DFT results

I-42d zinc germanium arsenide (110) on Fd-3m silicon(110) by r2SCAN+rVV10 => W_sep 2.55 J/m², d_min (film–substrate) 2.33 Å, interfacial dipole -0.237 eV
Pnma CaTiO3(001) on Fm-3m ThO2(110) by r2SCAN+rVV10 => W_sep 1.30 J/m², d_min (film–substrate) 2.34 Å, interfacial dipole 0.347 eV